First-principles data

PET-OMat-S (machine-learned potential) run on NbV4Pd5 (P4/mmm) (remark: without LO-TO splitting) finished: top zone-centre optical mode = 274 1/cm
PET-OMat-S (machine-learned potential) run on Fe7Co3PdNi3 (P4mm) (remark: without LO-TO splitting) finished: top zone-centre optical mode = 273 1/cm
MACE-MPA-0 (machine-learned potential) run on CoInRu4 (Pm) (remark: without LO-TO splitting) finished: top zone-centre optical mode = 235 1/cm
PBEsol run on LiNiGa6 (P4/mmm) (remark: without LO-TO splitting) finished: top zone-centre optical mode = 256 1/cm